Simulation summary

Compound, Case, Method, Remark, Result
germanium vacancy (V_Ge) in the vicinity of the Ge(001)-HfO₂ interface, "4.7 Å into the Ge from interface 1, the upper (001) face of Ge against HfO2, at a site bonded to 4 Ge", HSE06 hybrid DFT, one site in one model; this method missed its lab check, isotropic Ge-73 hyperfine coupling of the atom with the most spin (charge state -3) -177.1 MHz
interstitial H near the interface of HfO2/SiO2 on Si0.75Ge0.25(001) strained to Si, "0.3 Å into the amorphous SiO2 from interface 4, the lower (001) face of Si0.75Ge0.25 against SiO2, bonded to 1 O at charge +1, bonded to 1 Si at charge -1", HSE06 hybrid DFT, one site in one model; its rebonding leaves an atom further out short of a bond; this method missed its lab check, isotropic Ge-73 hyperfine coupling of the atom with the most spin (charge state 0) -129.4 MHz